Simulation summary

r2SCAN + spin-orbit coupling predicts that tetragonal Co$_{2}$FeTi (space group P4/mmm) has a m$_{orb}$(Ti) for M ∥ c of -0.013 μB, a m$_{orb}$(Fe) for M ∥ c of 0.050 μB, a μ$_{orb}$ of Ti (spins ∥ a) of -0.016 μB and a μ$_{orb}$ of Fe (spins ∥ a) of 0.051 μB. r2SCAN + spin-orbit coupling predicts that VFe5Ni6 (space group C2/m) has a V orbital moment for magnetization along [0.12 0 1] of -0.017 μB and a V orbital moment for magnetization along [1 0 −0.95] of -0.019 μB. r2SCAN + spin-orbit coupling predicts that rhombohedral CoMnY$_{2}$ (space group R3m) has a m$_{orb}$(Mn) for M ∥ c of 0.011 μB, a m$_{orb}$(Co) for M ∥ c of 0.005 μB and a μ$_{orb}$ of Mn (spins ∥ a) of 0.013 μB. r2SCAN + spin-orbit coupling predicts that tetragonal AlIrNiNb (space group I$\bar{4}$m2) has a m$_{orb}$(Nb) for M ∥ c of 0.009 μB, a m$_{orb}$(Ni) for M ∥ c of 0.034 μB, a m$_{orb}$(Ir) for M ∥ c of 0.026 μB, an orbital magnetic moment of niobium with spins along [110] of -0.006 μB, an orbital magnetic moment of nickel with spins along [110] of 0.025 μB and an orbital magnetic moment of iridium with spins along [110] of 0.003 μB. r2SCAN + spin-orbit coupling gives tetragonal Cr$_{2}$Ca$_{3}$O$_{7}$ (space group I4/mmm) a m$_{orb}$(Cr) for M ∥ c of -0.032 μB and an orbital magnetic moment of chromium with spins along [110] of -0.026 μB. r2SCAN + spin-orbit coupling gives tetragonal Fe$_{4}$NbTi$_{3}$ (space group P4/mmm) a m$_{orb}$(Nb) for M ∥ c of -0.019 μB. r2SCAN + spin-orbit coupling gives epsilon-Fe$_{3}$Ge a m$_{orb}$(Fe) for M ∥ c of 0.056 μB and a μ$_{orb}$ of Fe (spins ∥ a) of 0.059 μB. r2SCAN + spin-orbit coupling predicts that rhombohedral Co$_{15}$V$_{2}$Zr$_{2}$ (space group R$\bar{3}$m) has a m$_{orb}$(V) for M ∥ c of -0.020 μB, a μ$_{orb}$ of Zr (spins ∥ a) of -0.023 μB and a μ$_{orb}$ of V (spins ∥ a) of -0.019 μB.